At the HSE06 level, HfNiGe (F-43m) shows a calculated energy gap of 0.75 eV. At the PBE+U level, ordered ReW0.5Mo0.5O6 (P4mm) shows a calculated energy gap of 0.00 eV. At the HSE06@PBE level, ordered Zn0.5Cd0.5Ge0.5Si0.5O3 (R3) (under uniaxial strain of +2% in the [0001] direction) shows a calculated energy gap of 4.07 eV. At the HSE06 level, PaOBr3 (C2/m) (shear strain of +1.2% between the [100] and [010] directions) shows a calculated energy gap of 3.15 eV. At the PBE level, Sb2GaAs3 (I-4m2) shows a calculated energy gap of 0.00 eV. At the PBE level, GaAl2As3 (P3m1) shows a calculated energy gap of 0.89 eV. According to PBE, a 2D sheet of Cd2AsI has a calculated energy gap of 0.23 eV. At the LAK level, HfTa2WC4 (R3m) (-3% biaxial strain parallel to (0001)) shows a calculated energy gap of 0.00 eV. According to PBEsol, Y2Sc2InN5 (R3m) (+1.5% biaxial strain in the (0001) plane) has a calculated energy gap of 0.54 eV. At the GW (G0W0@PBE) level, BP (F-43m) (lattice parameters set to BAs values) shows a calculated energy gap of 2.15 eV. When unstrained BP (adamantine, F-43m) is measured, the band gap is 2.0 eV (300 K). According to HSE06@PBE, SiO2 (C2) has a calculated energy gap of 7.54 eV. Experiment gives SiO2 (phase not stated) a band gap of 9.0 eV (300 K). At the AM05 level, Rb2O6IBr (R3m) (+1.5% biaxial strain in the (10-10) plane) shows a calculated energy gap of 3.46 eV.